crystal; symmetry; system; method; remark; result
RbTiO(PO4); Pna21; Ga on Ti's site, site 4a at 0.25 0.76 0.82; DFT-HSE06; -; "ε(+1/0) − Ev 1.13 eV; Ec − ε(+1/0) 3.66 eV; ε(0/−1) − Ev 1.29 eV; Ec − ε(0/−1) 3.50 eV"
delafossite AgInO2; -; Mg atom occupying an In lattice site; r²SCAN with HSE06 band edges; -; "ε(0/−1) − Ev 0.12 eV; Ec − ε(0/−1) 1.50 eV"
As2O5; P212121; Mn atom occupying an As lattice site, Wyckoff site 4a, x = 0.12, y = 0.03, z = 0.28; r²SCAN with HSE06 band edges; -; "ε(0/−1) − Ev 2.94 eV; Ec − ε(0/−1) 0.83 eV"
Hf2N2S; P-3m1; F atom occupying a S lattice site; DD-RSH-CAM; -; "ε(+1/0) − Ev 1.88 eV; Ec − ε(+1/0) 0.01 eV"
Hg2As3Br; C2/c; interstitial H; DFT-HSE06; further charges may be stable; "ε(+1/−1) − Ev 1.39 eV; Ec − ε(+1/−1) 0.07 eV"
cubic Y2O3; Ia-3; Si atom occupying an Y lattice site neighboring a vacancy on the O sublattice; DFT-r2SCAN; -; "ε(+3/+2) − Ev 2.56 eV; ε(+2/+1) − Ev 3.23 eV; ε(+1/−1) − Ev 3.79 eV; ε(−1/−3) − Ev 4.36 eV"
AlN; -; Be atom occupying an Al lattice site neighboring a vacancy on the Al sublattice; PBE0; "Be_Al–v_Al(+2) can rearrange into a lower defect; the host may rearrange around Be_Al–v_Al(+2); Be_Al–v_Al(+1) can rearrange into a lower defect; the host may rearrange around Be_Al–v_Al(+1); Be_Al–v_Al can rearrange into a lower defect"; ε(+2/+1) − Ev 1.22 eV
delta′-SrSiO3; P21/c; interstitial O; r²SCAN with HSE06 band edges; further charges may be stable; "ε(0/−1) − Ev 2.76 eV; Ec − ε(0/−1) 3.75 eV; ε(−1/−2) − Ev 3.14 eV; Ec − ε(−1/−2) 3.36 eV"
HgCd3S4; P-43m; Cd self-interstitial; r²SCAN+rVV10 with HSE06 band edges; further charges may be stable; "ε(+2/+1) − Ev 1.61 eV; Ec − ε(+2/+1) 0.06 eV; ε(+1/0) − Ev 1.65 eV; Ec − ε(+1/0) 0.01 eV"
Ba3Zr2O7; I4/mmm; interstitial H; DFT-HSE06; -; "ε(+1/−1) − Ev 3.36 eV; Ec − ε(+1/−1) 1.32 eV"
BaSnF6; R-3; K atom occupying a Ba lattice site; DFT-HSE06; further charges may be stable; "ε(0/−1) − Ev 0.83 eV; Ec − ε(0/−1) 7.02 eV"
BaAl2Ge2O8 feldspar; -; Al-on-Ge antisite, 8f (0.14, 0.07, 0.89); r²SCAN with HSE06 band edges; further charges may be stable; "ε(0/−1) − Ev 1.70 eV; Ec − ε(0/−1) 4.23 eV"
CaMg2Bi2; P-3m1; vacancy on the Bi sublattice; DFT-HSE06; -; "ε(+1/0) − Ev 0.80 eV; Ec − ε(+1/0) 0.32 eV; ε(0/−1) − Ev 1.00 eV; Ec − ε(0/−1) 0.11 eV"
α-quartz SiO2; P3221; Ga atom occupying a Si lattice site neighboring a Ga atom occupying a Si lattice site; DFT-r2SCAN; -; "ε(0/−1) − Ev 0.57 eV; ε(−1/−2) − Ev 2.50 eV"
Ruddlesden–Popper Ba3Sn2O7; -; Sb atom occupying a Sn lattice site; DFT-HSE06; -; "ε(+1/0) − Ev 3.52 eV; Ec − ε(+1/0) 0.02 eV"
LiNbO3-type ZnGeO3; R3c; Zn on Ge's site; DFT-HSE06; further charges may be stable; "ε(−1/−2) − Ev 0.89 eV; Ec − ε(−1/−2) 2.79 eV"